Simulation summary

HSE06 hybrid DFT predicts that an In atom occupying a Mg lattice site (InMg) in ordered Mg0.75Cd0.25Te (P-43m) (chemically ordered alloy) has a d_min(In–Te), q = -1 of 3.00 angstrom and an In displacement from the ideal lattice site, charge state -1 of 1.91 angstrom.